First-principles data

OFR2 run on Ta2Mo (I4/mmm), neutral point defect Ta_Mo, Ta-rich environment, 27 atoms per supercell (remark: doubtful: it includes the strain energy of another functional's geometry) finished: defect formation energy = 0.16 eV
PBEsol+D3 run on InGa5As5Sb (Pm), neutral Cu interstitial, 24-atom cell, from the pure elements (remark: doubtful: it includes the strain energy of another functional's geometry) finished: defect formation energy = 1.49 eV